| crystal | symmetry | functional | heat of formation [eV per atom] |
|---|---|---|---|
| orthorhombic germanium diphosphide | Pbam, No. 55 | DFT-r2SCAN | -0.02 |